With PBE, we obtain for Zr4CoNi3Si4 (Pm) a ⟨dNN⟩ (Zr site, 11-fold coordination) of 2.857 Å.